Computed values

rev-vdW-DF2 predicts that the adsorption system BH2OC(CH3)(CHC(CH3)(O)) on platinum (111) has a shortest B-Pt distance (adsorbate B, surface Pt) of 2.37 Å, a shortest C-Pt distance (adsorbate C, surface Pt) of 2.19 Å, a shortest O-Pt distance (adsorbate O, surface Pt) of 2.09 Å, a r_max(B–H), adsorbate-internal bonds of 1.21 Å, a B–O bond distance in the adsorbate of 1.43 Å and a r_max(O–C), adsorbate-internal bonds of 1.34 Å.